Al2NP (space group R3m, No. 160), point defect Ge_{P}, substituted fraction x = 1/7 | PBE+D3(BJ) | substitution energy E_sub: 2.1 eV
Cr2CO (space group P-6m2), (11-20) surface, 8.2 Å film | revPBE (remark: doubtful) | electron work function: 4.2 eV